Task: estimate the HSE06 hybrid DFT result for kyanite (Al2SiO5) in P-1 (temperature: 300).
Answer: highest principal lattice thermal conductivity at 300 K from the Peierls–Boltzmann equation with the HSE06 hybrid functional 25.32 W m-1 K-1, orientation-averaged phonon thermal conductivity at 300 K excluding phonon-isotope scattering (BTE with the HSE06 hybrid functional) 22.10 W m-1 K-1, 4ph share of the total scattering rate of heat-carrying phonons at 300 K (HSE06 phonon BTE) 2.2 %, mean free path above which phonons carry half of the heat at 300 K (Boltzmann transport, HSE06) 81.8 nm, κ_lat (a axis, 300 K, HSE06 BTE) 20.41 W m-1 K-1 and bb component of the lattice thermal conductivity tensor at 300 K (BTE with HSE06 force constants) 22.87 W m-1 K-1
Measurements on it find a thermal conductivity of 17.4 W/(m K) (kyanite, polycrystal, 298 K).

Q: What does HSE06 hybrid DFT give for La3CuO6 in P2/m?
A: The highest principal lattice thermal conductivity at 300 K from the Peierls–Boltzmann equation with the HSE06 hybrid functional is 5.42 W m-1 K-1.

Task: estimate the HSE06 hybrid DFT result for CaGa2O4 (calcium gallate) in Pnma (temperature: 300).
Answer: highest principal lattice thermal conductivity at 300 K from the Peierls–Boltzmann equation with the HSE06 hybrid functional 8.20 W m-1 K-1, orientation-averaged phonon thermal conductivity at 300 K excluding phonon-isotope scattering (BTE with the HSE06 hybrid functional) 6.54 W m-1 K-1, 4ph share of the total scattering rate of heat-carrying phonons at 300 K (HSE06 phonon BTE) 4.0 %, mean free path above which phonons carry half of the heat at 300 K (Boltzmann transport, HSE06) 51.3 nm, κ_lat (a axis, 300 K, HSE06 BTE) 8.20 W m-1 K-1 and bb component of the lattice thermal conductivity tensor at 300 K (BTE with HSE06 force constants) 5.00 W m-1 K-1

Q: What does HSE06 hybrid DFT give for CuAu-type In0.5Ga0.5As (temperature: 300)?
A: The highest principal lattice thermal conductivity at 300 K from the Peierls–Boltzmann equation with the HSE06 hybrid functional is 22.62 W m-1 K-1, the orientation-averaged phonon thermal conductivity at 300 K excluding phonon-isotope scattering (BTE with the HSE06 hybrid functional) is 21.64 W m-1 K-1, the 4ph share of the total scattering rate of heat-carrying phonons at 300 K (HSE06 phonon BTE) is 11.0 %, the mean free path above which phonons carry half of the heat at 300 K (Boltzmann transport, HSE06) is 225.0 nm, the κ_lat (a axis, 300 K, HSE06 BTE) is 22.62 W m-1 K-1 and the bb component of the lattice thermal conductivity tensor at 300 K (BTE with HSE06 force constants) is 22.62 W m-1 K-1.
When In0.5Ga0.5As (alloy, F-43m) is measured, the thermal conductivity is 0.05 W/(cm K), or 5 W/(m K) (polycrystal, lattice part, minimum of the alloy series).

Task: estimate the HSE06 hybrid DFT result for MgAl2O4 spinel in Fd-3m (temperature: 300, grain: 20).
Answer: highest principal lattice thermal conductivity at 300 K from the Peierls–Boltzmann equation with the HSE06 hybrid functional 36.16 W m-1 K-1, orientation-averaged phonon thermal conductivity at 300 K excluding phonon-isotope scattering (BTE with the HSE06 hybrid functional) 36.60 W m-1 K-1, 4ph share of the total scattering rate of heat-carrying phonons at 300 K (HSE06 phonon BTE) 2.6 %, mean free path above which phonons carry half of the heat at 300 K (Boltzmann transport, HSE06) 88.4 nm, κ_lat (a axis, 300 K, HSE06 BTE) 36.16 W m-1 K-1 and bb component of the lattice thermal conductivity tensor at 300 K (BTE with HSE06 force constants) 36.16 W m-1 K-1
Experiment gives MgAl2O4 (Fd-3m) a thermal conductivity of 0.15 W/(cm K), or 15 W/(m K) (spinel, single crystal, 298 K).

Task: estimate the HSE06 hybrid DFT result for Na2LiTaNb2O6 in P3m1 (temperature: 300).
Answer: highest principal lattice thermal conductivity at 300 K from the Peierls–Boltzmann equation with the HSE06 hybrid functional 30.32 W m-1 K-1, orientation-averaged phonon thermal conductivity at 300 K excluding phonon-isotope scattering (BTE with the HSE06 hybrid functional) 21.17 W m-1 K-1, 4ph share of the total scattering rate of heat-carrying phonons at 300 K (HSE06 phonon BTE) 10.8 %, mean free path above which phonons carry half of the heat at 300 K (Boltzmann transport, HSE06) 42.7 nm, κ_lat (a axis, 300 K, HSE06 BTE) 30.32 W m-1 K-1 and bb component of the lattice thermal conductivity tensor at 300 K (BTE with HSE06 force constants) 30.32 W m-1 K-1

Q: What does HSE06 hybrid DFT give for NaAuO2 in P21/c?
A: The highest principal lattice thermal conductivity at 300 K from the Peierls–Boltzmann equation with the HSE06 hybrid functional is 3.56 W m-1 K-1.

Q: What does HSE06 hybrid DFT give for ZnGaGeN3 in C2221 (temperature: 300)?
A: The highest principal lattice thermal conductivity at 300 K from the Peierls–Boltzmann equation with the HSE06 hybrid functional is 79.34 W m-1 K-1, the orientation-averaged phonon thermal conductivity at 300 K excluding phonon-isotope scattering (BTE with the HSE06 hybrid functional) is 81.49 W m-1 K-1, the 4ph share of the total scattering rate of heat-carrying phonons at 300 K (HSE06 phonon BTE) is 3.0 %, the mean free path above which phonons carry half of the heat at 300 K (Boltzmann transport, HSE06) is 361.4 nm, the κ_lat (a axis, 300 K, HSE06 BTE) is 70.10 W m-1 K-1 and the bb component of the lattice thermal conductivity tensor at 300 K (BTE with HSE06 force constants) is 72.36 W m-1 K-1.

Task: estimate the HSE06 hybrid DFT result for LaSeS in P21/c (temperature: 300) (remark: k-mesh untested).
Answer: highest principal lattice thermal conductivity at 300 K from the Peierls–Boltzmann equation with the HSE06 hybrid functional 2.34 W m-1 K-1, orientation-averaged phonon thermal conductivity at 300 K excluding phonon-isotope scattering (BTE with the HSE06 hybrid functional) 2.23 W m-1 K-1, κ_lat (a axis, 300 K, HSE06 BTE) 2.29 W m-1 K-1, bb component of the lattice thermal conductivity tensor at 300 K (BTE with HSE06 force constants) 2.24 W m-1 K-1 and c-axis lattice thermal conductivity at 300 K from the Boltzmann transport equation with HSE06 2.11 W m-1 K-1

Q: What does HSE06 hybrid DFT give for ErHS in P-6m2 (temperature: 300, grain: 20)?
A: The highest principal lattice thermal conductivity at 300 K from the Peierls–Boltzmann equation with the HSE06 hybrid functional is 23.75 W m-1 K-1, the orientation-averaged phonon thermal conductivity at 300 K excluding phonon-isotope scattering (BTE with the HSE06 hybrid functional) is 23.67 W m-1 K-1, the 4ph share of the total scattering rate of heat-carrying phonons at 300 K (HSE06 phonon BTE) is 4.2 %, the mean free path above which phonons carry half of the heat at 300 K (Boltzmann transport, HSE06) is 97.9 nm, the κ_lat (a axis, 300 K, HSE06 BTE) is 23.75 W m-1 K-1 and the bb component of the lattice thermal conductivity tensor at 300 K (BTE with HSE06 force constants) is 23.75 W m-1 K-1.

Task: estimate the HSE06 hybrid DFT result for KGa3Al2SnP6 in R3m.
Answer: highest principal lattice thermal conductivity at 300 K from the Peierls–Boltzmann equation with the HSE06 hybrid functional 14.37 W m-1 K-1

Q: What does HSE06 hybrid DFT give for Ag2CuTaS4 in P-42m (temperature: 300)?
A: The highest principal lattice thermal conductivity at 300 K from the Peierls–Boltzmann equation with the HSE06 hybrid functional is 3.54 W m-1 K-1, the orientation-averaged phonon thermal conductivity at 300 K excluding phonon-isotope scattering (BTE with the HSE06 hybrid functional) is 2.89 W m-1 K-1, the 4ph share of the total scattering rate of heat-carrying phonons at 300 K (HSE06 phonon BTE) is 25.1 %, the mean free path above which phonons carry half of the heat at 300 K (Boltzmann transport, HSE06) is 108.1 nm, the κ_lat (a axis, 300 K, HSE06 BTE) is 2.55 W m-1 K-1 and the bb component of the lattice thermal conductivity tensor at 300 K (BTE with HSE06 force constants) is 2.55 W m-1 K-1.